Calculated properties

- Ga vacancy near the interface between HfO2 and GaN(0001), 1.6 Å into GaN from interface 2, N-face GaN (000-1) / HfO2, 4-fold N coordination: TASK (remark: one site in one model; a metastable level in HSE06; includes a wider rearrangement of the stack; not converged with the cell's size; the same calculation in HSE06 missed its lab check) Fermi level position above the GaN VBM where the stable charge state changes between +3 and +2 0.51 eV, Fermi level position above the GaN VBM where the stable charge state changes between 0 and -3 1.84 eV, Fermi level position above the GaN VBM where the stable charge state changes between -1 and -2 2.58 eV, Fermi level position above the GaN VBM where the stable charge state changes between -2 and -3 1.02 eV
- nitrogen vacancy near the Al2O3/GaN(0001) interface, 0.9 Å from the Al2O3/N-face GaN(000-1) interface (interface 2), on the GaN side: HSE06 (remark: one site in one model; a metastable level; this method missed its lab check) Fermi level position above the GaN VBM where the stable charge state changes between +2 and +1 0.33 eV
- a Ga vacancy near the interface of pseudomorphic Al0.5Ga0.5N on GaN(0001), 6.2 Å into the GaN from interface 1, the Ga face, (0001), of GaN against Al0.5Ga0.5N, at a site bonded to 4 N: r²SCAN (remark: one site in one model; one charge is only metastable; the defect moves or rebonds away from this site; a broken-symmetry spin state; the same calculation in HSE06 missed its lab check) Fermi level position above the GaN VBM where the stable charge state changes between +2 and +1 -0.02 eV
- an N vacancy with added H near the interface of SiO2 on GaN(1-100), 0.5 Å into the GaN from interface 1: r²SCAN (remark: one site in one model; one charge is only metastable; the passivant doesn't stay bonded at the defect; includes a wider rearrangement of the stack; the same calculation in HSE06 missed its lab check) Fermi level position above the GaN VBM where the stable charge state changes between -1 and -2 2.98 eV
- a Ga dangling bond (backed by three N) with added CH3 near the interface of Si3N4 on the polar faces of GaN, 0.6 Å into the GaN from interface 1, the Ga face, (0001), of GaN against Si3N4: TASK (remark: one site in one model; a metastable level in HSE06; the glass itself may hold the carrier; a lower structure may be missing; the carrier is trapped on other atoms nearby; its depth differs with its charge; the same calculation in HSE06 missed its lab check) Fermi level position above the GaN VBM where the stable charge state changes between +1 and 0 0.15 eV
- interstitial O near the interface of Al2SiO5 on GaN(0001), 1.3 Å into the GaN from interface 2, the N face, (000-1), of GaN against Al2SiO5, bonded to 4 Ga at charge +2, bonded to 3 Ga at charge -2: HSE06 (remark: one site in one model; a metastable level; this method missed its lab check) Fermi level position above the GaN VBM where the stable charge state changes between +1 and 0 1.18 eV, conduction band minimum of GaN minus the (+1/0) charge transition level 2.03 eV, trap energy ET − EV for the +1/0 transition, with respect to the a-Al2SiO5 valence band 2.13 eV, trap level (+1/0) below EC of a-Al2SiO5 3.58 eV